First-principles data

CsPmTiSe4 (space group P2_1/m, no. 11)
functional: r²SCAN+rVV10
valence-band separation E_v1 − E_v2: 0.01 eV

Mn3In2F8 (space group C2/m)
functional: r²SCAN+U+rVV10
CBM effective mass: 1.10 m_0

Ca3CoIrO6 (space group C2/c, no. 15)
functional: r²SCAN+U shifted to the HSE06 gap
static index of refraction (electronic only): 2.23
optical permittivity ε_opt: 4.98
index of refraction at 589 nm: 1.93
Δn(λ → ∞): 0.208
refractive-index anisotropy at 589 nm: 0.629
energy at which direct absorption first reaches 1 per micrometre: 1.74 eV

C14H14BrNO4 (space group P2_1, no. 4)
functional: r²SCAN+rVV10
mean atomic volume: 9.9 Å^3/atom

Ca3Rh7Zn2 (space group R-3m, no. 166)
functional: DFT (r2SCAN)
ratio of absorption cross-section to particle volume for a small sphere suspended in water at wavelengths of 400 to 700 nm: 16 μm²/μm³
ratio of absorption cross-section to particle volume for a small sphere suspended in water at wavelengths of 700 to 1350 nm: 3.1 μm²/μm³

Rh2Pt8Ag (space group C2/m)
functional: DFT (r2SCAN)
mean atomic volume: 15.2 Å^3/atom

AgBiS2 (space group R-3m, no. 166)
functional: DFT (r2SCAN)
mean Bader charge on silver atoms: 0.50 e
mean Bader charge on bismuth atoms: 1.33 e
mean Bader charge on sulfur atoms: -0.91 e

Mg2NiPdGe2 (space group Ibam, no. 72)
functional: DFT (r2SCAN)
zz component of the Mg electric-field-gradient tensor in its principal axis system: -1.06 ×10²¹ V/m²
η_Q(Mg): 0.05
magnitude of the Mg quadrupole coupling constant: 5.11 MHz
max. NQR freq. (Mg): 1.53 MHz
zz component of the Ni electric-field-gradient tensor in its principal axis system: 1.00 ×10²¹ V/m²
η_Q(Ni): 0.50

Fr6Zn2O5 (space group Cm, no. 8)
functional: r²SCAN+rVV10
minimum zinc–oxygen bond distance d_min: 1.88 Å
minimum francium–oxygen bond distance d_min: 2.89 Å

MgMn6O12 (space group Cc, no. 9)
functional: r²SCAN+U shifted to the HSE06 gap
n (λ = 589 nm, E at 19° to a): 2.41
refractive index at 589 nm at 23° to the c axis: 2.54
n_b(589 nm): 2.68

Pt3GeSi2 (space group P2_1/m, no. 11)
functional: DFT (r2SCAN)
reflectance at 450 nm: 46 %
reflectance at 550 nm: 49 %
reflectance at 633 nm: 49 %
reflectance at 650 nm: 50 %

Sc10C3Bi4 (space group I4/mmm, no. 139)
functional: DFT (r2SCAN)
mean Bader charge on scandium atoms: 1.48 e
mean Bader charge on carbon atoms: -2.40 e
mean Bader charge on bismuth atoms: -1.91 e